Simulation summary

crystal & system & theory & remark & IR intensity per cell with the field normal to the surface [km/mol] \\
\hline
Cl/Si(100)-(2×1) at 1 ML coverage (one Cl on each dimerized Si) & band of the Si-Cl stretch of Cl bonded to Si (mixed with the motion of the slab's own bonds; the higher in wavenumber of 2 such; one mode per cell), 1.2 nm² cell & PBEsol & not checked against measurements & 94 \\